Calculated properties

- rhombohedral HfAs2S2 (R-3m): r2SCAN+rVV10 (remark: without scattering by electrons) BTE-calculated LTC along the a axis at 300 K using r2SCAN 25.02 W/mK, lattice thermal conductivity along the b axis at 300 K (BTE, r2SCAN) 25.02 W/mK, phonon thermal conductivity along the c axis at 300 K from r2SCAN Boltzmann transport calculations 0.62 W/mK, κ_L (avg., isotopically pure, 300 K, r2SCAN-BTE) 16.94 W/mK, lattice thermal conductivity along the most conductive direction at 300 K (dispersion-corrected r2SCAN) 25.0 W/mK
- Ni3In2S2 (R-3m): DFT (r2SCAN) modulus of elasticity in shear 40 GPa, elastic modulus 105 GPa